Relaxed structures from a DFT study of N2O adsorbed on α-cristobalite SiO2(101) with 4.9 F per nm²

They can include metastable forms and reference structures, such as a clean host or a free molecule. Learned potentials proposed many of the starting structures, and made any amorphous part.

A slab (F8H8N2O57Si32), relaxed in r2SCAN+rVV10 with the first 40 atoms held:
107
Lattice="12.8567 0 0 -2.0524 12.6918 0 0 0 25" pbc="T T F"
H 7.08 2.814 5
H 3.353 5.987 5
H -0.375 9.16 5
H 8.755 12.333 5
H 1.73 0.184 5.474
H 10.859 3.357 5.474
H 7.132 6.53 5.474
H 3.405 9.703 5.474
O 5.86 1.102 6.332
O 2.133 4.275 6.332
O 11.262 7.448 6.332
O 7.535 10.621 6.332
Si 6.589 2.542 6.355
Si 2.862 5.715 6.355
Si -0.866 8.888 6.355
Si 8.264 12.061 6.355
Si 2.254 0.294 6.843
O 9.267 0.518 6.773
Si 11.383 3.467 6.843
O 5.539 3.691 6.773
Si 7.656 6.64 6.843
O 1.812 6.864 6.773
Si 3.929 9.813 6.843
O 10.941 10.037 6.773
O 0 2.816 6.898
O 9.129 5.989 6.898
O 5.402 9.162 6.898
O 1.675 12.335 6.898
Si 5.232 0.017 7.345
O 2.383 1.84 7.29
Si 1.505 3.19 7.345
O 11.512 5.013 7.29
Si 10.634 6.363 7.345
O 7.785 8.186 7.29
Si 6.907 9.536 7.345
O 4.058 11.358 7.29
O 7.806 2.577 7.414
O 4.078 5.75 7.414
O 0.351 8.923 7.414
O 9.48 12.096 7.414
Si 9.104 1.718 7.846
Si 5.376 4.892 7.842
Si 1.649 8.064 7.846
Si 10.778 11.237 7.845
O 10.408 2.674 7.866
O 6.681 5.845 7.866
O 2.953 9.019 7.865
O -0.775 12.193 7.865
O 5.265 0.648 8.832
O 1.541 3.819 8.834
O 10.665 6.988 8.835
O 6.937 10.168 8.833
O 8.903 1.126 9.332
O 5.165 4.298 9.326
O 1.45 7.469 9.331
O 10.579 10.642 9.33
Si 4.722 0.362 10.323
O 0.264 2.1 10.32
Si 0.999 3.538 10.326
O 9.401 5.263 10.334
Si 10.125 6.707 10.329
O 5.661 8.437 10.307
Si 6.39 9.88 10.323
O 1.927 11.618 10.313
O 3.673 1.513 10.745
O -0.048 4.69 10.745
O 9.073 7.855 10.746
O 5.333 11.02 10.749
Si 9.521 1.262 10.821
O 7.267 3.791 10.848
Si 5.795 4.446 10.806
Si 2.069 7.618 10.819
Si -1.661 10.788 10.819
O 10.999 0.616 10.869
O 3.54 6.958 10.878
O -0.19 10.129 10.879
O 5.938 5.994 11.239
O 2.211 9.171 11.238
O -1.516 12.34 11.241
Si 12.503 0.985 11.304
O 9.655 2.812 11.257
Si 8.766 4.148 11.308
Si 5.047 7.331 11.303
Si 1.317 10.505 11.303
O 5.94 0.401 11.377
O 2.218 3.578 11.384
O 11.347 6.756 11.381
O 7.609 9.919 11.379
O 8.558 0.459 11.824
Si 3.52 2.726 11.797
O 4.828 3.662 11.828
Si -0.211 5.902 11.8
O 1.094 6.84 11.835
Si 8.911 9.07 11.798
O 10.215 10.01 11.83
Si 5.184 12.237 11.803
F 12.529 1.552 12.77
F 8.762 4.721 12.775
F 5.081 7.904 12.765
F 1.348 11.075 12.767
F 3.329 2.155 13.244
F -0.426 5.322 13.239
F 8.702 8.492 13.239
F 4.967 11.662 13.243
O 7.132 2.343 13.686
N 6.608 3.233 14.261
N 6.111 4.085 14.8

A slab (F8H8N2O57Si32), relaxed in r2SCAN+rVV10 with the first 40 atoms held:
107
Lattice="12.8567 0 0 -2.0524 12.6918 0 0 0 25" pbc="T T F"
H 7.08 2.814 5
H 3.353 5.987 5
H -0.375 9.16 5
H 8.755 12.333 5
H 1.73 0.184 5.474
H 10.859 3.357 5.474
H 7.132 6.53 5.474
H 3.405 9.703 5.474
O 5.86 1.102 6.332
O 2.133 4.275 6.332
O 11.262 7.448 6.332
O 7.535 10.621 6.332
Si 6.589 2.542 6.355
Si 2.862 5.715 6.355
Si -0.866 8.888 6.355
Si 8.264 12.061 6.355
Si 2.254 0.294 6.843
O 9.267 0.518 6.773
Si 11.383 3.467 6.843
O 5.539 3.691 6.773
Si 7.656 6.64 6.843
O 1.812 6.864 6.773
Si 3.929 9.813 6.843
O 10.941 10.037 6.773
O 0 2.816 6.898
O 9.129 5.989 6.898
O 5.402 9.162 6.898
O 1.675 12.335 6.898
Si 5.232 0.017 7.345
O 2.383 1.84 7.29
Si 1.505 3.19 7.345
O 11.512 5.013 7.29
Si 10.634 6.363 7.345
O 7.785 8.186 7.29
Si 6.907 9.536 7.345
O 4.058 11.358 7.29
O 7.806 2.577 7.414
O 4.078 5.75 7.414
O 0.351 8.923 7.414
O 9.48 12.096 7.414
Si 9.103 1.718 7.846
Si 5.376 4.891 7.846
Si 1.649 8.064 7.845
Si 10.778 11.238 7.844
O 10.408 2.672 7.866
O 6.68 5.846 7.865
O 2.953 9.019 7.865
O -0.774 12.193 7.866
O 5.267 0.646 8.833
O 1.538 3.817 8.834
O 10.662 6.994 8.834
O 6.938 10.167 8.832
O 8.895 1.126 9.33
O 5.177 4.296 9.331
O 1.451 7.469 9.331
O 10.577 10.645 9.33
Si 4.729 0.363 10.327
O 0.278 2.084 10.325
Si 1 3.53 10.328
O 9.392 5.259 10.309
Si 10.121 6.701 10.325
O 5.661 8.442 10.317
Si 6.397 9.881 10.324
O 1.945 11.614 10.322
O 3.678 1.511 10.748
O -0.056 4.674 10.748
O 5.349 11.029 10.75
O 10.997 0.618 10.845
Si 9.522 1.267 10.815
Si 5.797 4.442 10.818
Si 2.068 7.612 10.819
O 9.064 7.839 10.759
Si -1.656 10.778 10.816
O 7.269 3.783 10.875
O 3.541 6.956 10.877
O -0.179 10.134 10.862
O 9.666 2.817 11.245
O 5.94 5.994 11.24
O 2.211 9.163 11.246
Si 12.495 0.977 11.303
Si 8.775 4.153 11.303
Si 5.047 7.329 11.305
Si 1.324 10.502 11.306
O -1.532 12.325 11.267
O 5.948 0.406 11.381
O 2.219 3.579 11.381
O 11.342 6.741 11.378
O 7.622 9.92 11.372
O 8.553 0.486 11.833
Si 3.518 2.725 11.802
O 4.823 3.663 11.835
Si -0.214 5.891 11.799
O 1.091 6.829 11.829
Si 8.914 9.064 11.801
O 10.24 9.975 11.825
Si 5.194 12.243 11.804
F 12.512 1.546 12.77
F 8.804 4.731 12.765
F 5.076 7.897 12.77
F 1.341 11.069 12.771
F 3.304 2.148 13.242
F -0.426 5.316 13.24
F 4.978 11.667 13.244
F 8.705 8.511 13.252
O 8.851 11.861 13.734
N 9.886 11.688 14.28
N 10.876 11.52 14.787
